{"formula": "PbUSn2S6", "sg": "#146", "xc": "r2SCAN shifted to the HSE06 gap+SOC", "ordinary refractive index at 589 nm": 3.43, "n (E ∥ c, λ = 589 nm)": 3.33}
{"formula": "LaPdAl", "sg": "#57", "xc": "DFT (r2SCAN)", "magnitude of the Pd quadrupole coupling constant [MHz]": 140, "highest NQR transition frequency for Pd [MHz]": 40.0, "main component Vzz of the EFG tensor at Al [×10²¹ V/m²]": -1.27, "η of the EFG at Al": 0.81, "magnitude of the Al quadrupole coupling constant [MHz]": 4.50, "highest NQR transition frequency for Al [MHz]": 1.23}
{"formula": "C22H16O2", "sg": "P1", "xc": "r2SCAN+rVV10", "Bader volume averaged over C sites [Å³]": 10.7, "Bader volume averaged over H sites [Å³]": 6.6, "Bader volume averaged over O sites [Å³]": 16.6}
{"formula": "Pt4ZnAl3", "sg": "#139", "xc": "DFT (r2SCAN)", "5d orbital population per Pt atom (occupied states)": 9.1, "occupied Pt 5d band centre relative to EF [eV]": -4.58, "3d orbital population per Zn atom (occupied states)": 10, "occupied Zn 3d band centre relative to EF [eV]": -8.15, "3p orbital population per Al atom (occupied states)": 2.3, "occupied Al 3p band centre relative to EF [eV]": -5.37}
{"formula": "Fe2Pd4Cu3", "sg": "#12", "xc": "DFT (r2SCAN)", "main component Vzz of the EFG tensor at Fe [×10²¹ V/m²]": 1.99, "η of the EFG at Fe": 0.91}
{"formula": "Ba3Ga2Si2", "sg": "#71", "xc": "DFT (r2SCAN)", "Bader volume averaged over Ba sites [Å³]": 30.8, "Bader volume averaged over Ga sites [Å³]": 24.9, "Bader volume averaged over Si sites [Å³]": 36.1}
{"formula": "LaPdAuGa2", "sg": "#129", "xc": "DFT (r2SCAN)", "small-sphere absorption in water over the 400–700 nm range [μm²/μm³]": 24, "small-sphere absorption in water over the 700–1350 nm range [μm²/μm³]": 5.0}
{"formula": "Mg2ZrPt3", "sg": "P4/mmm", "xc": "DFT (r2SCAN)", "D(EF) with spin-orbit interaction [per eV per atom]": 0.37, "SOC-corrected cohesive energy [eV/atom]": 5.00}